DFT results

monoclinic Ta2PdS6 in C2/m / r²SCAN+rVV10 / density ρ: 6.25 g/cm^3 / formation energy with respect to competing phases: -29 meV per atom / cohesive energy: 5.38 eV/atom
monoclinic Ca16LuBi31O64 in Cm / r²SCAN+rVV10 / density ρ: 7.32 g/cm^3 / cohesive energy: 4.64 eV/atom
ZnBe3Te4 in I-42m / r2SCAN meta-GGA / density ρ: 5.21 g/cm^3 / formation energy with respect to competing phases: 10 meV per atom / cohesive energy: 3.22 eV/atom
Si2N3H in Cmc21 / r²SCAN+rVV10 / density ρ: 2.78 g/cm^3 / formation energy with respect to competing phases: -15 meV per atom / cohesive energy: 5.52 eV/atom
tetragonal Pt4Cu3Sn in I4/mmm / r2SCAN meta-GGA / density ρ: 15.70 g/cm^3 / formation energy with respect to competing phases: -8 meV per atom / cohesive energy: 5.01 eV/atom / electronic DOS g(EF): 0.34 per eV per atom
tetragonal NdGaSb2 in I-42d / r2SCAN meta-GGA / density ρ: 7.08 g/cm^3 / formation energy with respect to competing phases: 73 meV per atom / electronic DOS g(EF): 0.23 per eV per atom; vs experiment: NdGaSb2 (tetragonal, I41/amd): density = 7.209 g/cm³ (single crystal, calculated from X-ray cell)
rhombohedral AgBi3 in R-3m / r²SCAN+rVV10 / density ρ: 10.45 g/cm^3 / formation energy with respect to competing phases: 128 meV per atom / cohesive energy: 2.57 eV/atom / electronic DOS g(EF): 0.47 per eV per atom
tetragonal La4Bi2Te in P4/mmm / r²SCAN+rVV10 / density ρ: 6.71 g/cm^3 / formation energy with respect to competing phases: 205 meV per atom / cohesive energy: 4.61 eV/atom / electronic DOS g(EF): 0.80 per eV per atom
hexagonal Ti4GaN2 in P63/mmc / r2SCAN meta-GGA / density ρ: 5.41 g/cm^3 / formation energy with respect to competing phases: 36 meV per atom / cohesive energy: 5.82 eV/atom / electronic DOS g(EF): 0.74 per eV per atom
monoclinic BiS2 in C2/m / r²SCAN+D4 / density ρ: 6.24 g/cm^3 / formation energy with respect to competing phases: 12 meV per atom
hexagonal V36Rh17GeC18 in P-6m2 / r2SCAN meta-GGA / density ρ: 7.85 g/cm^3 / formation energy with respect to competing phases: 21 meV per atom / cohesive energy: 6.13 eV/atom / electronic DOS g(EF): 0.74 per eV per atom
2-MnP4 in P-1 / r²SCAN+rVV10 / density ρ: 4.12 g/cm^3 / formation energy with respect to competing phases: -74 meV per atom / cohesive energy: 3.90 eV/atom; vs experiment: density = 4.065 g/cm³ (triclinic 2-layer (2L), 298 K, X-ray density)
tetragonal FeIrO4 in I41md / r2SCAN meta-GGA / density ρ: 8.38 g/cm^3 / formation energy with respect to competing phases: 13 meV per atom / cohesive energy: 5.04 eV/atom
chalcopyrite ZnSiAs2 / r²SCAN+rVV10 / density ρ: 4.76 g/cm^3 / formation energy with respect to competing phases: -112 meV per atom / cohesive energy: 3.42 eV/atom; vs experiment: density = 4.69 g/cm³ (298 K, pycnometry)
tetragonal Mg4Ag3Tl in P4/mmm / r2SCAN meta-GGA / density ρ: 6.66 g/cm^3 / formation energy with respect to competing phases: 12 meV per atom / cohesive energy: 2.35 eV/atom / electronic DOS g(EF): 0.29 per eV per atom
ErRhSn in P-62m / r2SCAN meta-GGA / density ρ: 10.53 g/cm^3 / formation energy with respect to competing phases: -77 meV per atom / electronic DOS g(EF): 0.54 per eV per atom
triclinic Zr7Ta8CrC16 in P-1 / r2SCAN meta-GGA / density ρ: 10.23 g/cm^3 / formation energy with respect to competing phases: 20 meV per atom / cohesive energy: 7.96 eV/atom / electronic DOS g(EF): 0.25 per eV per atom
orthorhombic Ho3Co4Ga4 in Immm / revTPSS / density ρ: 9.39 g/cm^3 / electronic DOS g(EF): 0.74 per eV per atom
orthorhombic BaLaCuTe3 in Pnma / r2SCAN meta-GGA / density ρ: 5.88 g/cm^3 / formation energy with respect to competing phases: -17 meV per atom / cohesive energy: 4.32 eV/atom
tetragonal Ti2TaGe2 in P4/mbm / r2SCAN meta-GGA / density ρ: 8.75 g/cm^3 / formation energy with respect to competing phases: -1 meV per atom / cohesive energy: 5.66 eV/atom / electronic DOS g(EF): 0.43 per eV per atom
monoclinic La5Cu2 in C2/c / r2SCAN meta-GGA / density ρ: 6.38 g/cm^3 / formation energy with respect to competing phases: 25 meV per atom / cohesive energy: 3.99 eV/atom / electronic DOS g(EF): 1.03 per eV per atom
cubic CrTi15N16 in Im-3m / DFT (PBEsol) / density ρ: 5.59 g/cm^3 / formation energy with respect to competing phases: 18 meV per atom / electronic DOS g(EF): 0.42 per eV per atom
orthorhombic Ba2YInTe5 in Cmc21 / r²SCAN+rVV10 / density ρ: 5.68 g/cm^3 / formation energy with respect to competing phases: -10 meV per atom / cohesive energy: 4.23 eV/atom
monoclinic Ag4HgGe2S7 in Cc / r2SCAN meta-GGA / density ρ: 5.24 g/cm^3 / formation energy with respect to competing phases: 3 meV per atom / cohesive energy: 3.17 eV/atom; vs experiment: density = 5.321 g/cm³ (monoclinic, X-ray density)
tetragonal ScMgMo in P4/nmm / r2SCAN meta-GGA / density ρ: 4.50 g/cm^3 / formation energy with respect to competing phases: -3 meV per atom / cohesive energy: 3.82 eV/atom / electronic DOS g(EF): 0.65 per eV per atom
α-PtBi2 / r2SCAN meta-GGA / density ρ: 12.91 g/cm^3 / formation energy with respect to competing phases: -70 meV per atom / cohesive energy: 3.69 eV/atom / electronic DOS g(EF): 0.23 per eV per atom; vs experiment: density = 13.34 g/cm³ (pararammelsbergite, 298 K)
La3NiIr2 in Pnma / r2SCAN meta-GGA / density ρ: 9.92 g/cm^3 / formation energy with respect to competing phases: 24 meV per atom / cohesive energy: 5.74 eV/atom / electronic DOS g(EF): 0.59 per eV per atom
hexagonal MoCoP2 in P63/mmc / r2SCAN meta-GGA / density ρ: 6.90 g/cm^3 / formation energy with respect to competing phases: -13 meV per atom / cohesive energy: 4.90 eV/atom / electronic DOS g(EF): 0.45 per eV per atom
orthorhombic Ti6InBi in Amm2 / r2SCAN meta-GGA / density ρ: 6.85 g/cm^3 / formation energy with respect to competing phases: 9 meV per atom / cohesive energy: 4.28 eV/atom / electronic DOS g(EF): 0.75 per eV per atom
trigonal InSiS3 in P-31m / rev-vdW-DF2 / density ρ: 3.62 g/cm^3 / formation energy with respect to competing phases: 5 meV per atom
BaZnSnS4 in Fdd2 / r2SCAN meta-GGA / density ρ: 3.93 g/cm^3 / formation energy with respect to competing phases: -12 meV per atom / cohesive energy: 3.90 eV/atom; vs experiment: density = 4.019 g/cm³ (orthorhombic, calculated from X-ray cell)
rhombohedral Y4TeS2 in R-3m / r²SCAN+D4 / density ρ: 5.10 g/cm^3 / formation energy with respect to competing phases: 40 meV per atom / electronic DOS g(EF): 0.34 per eV per atom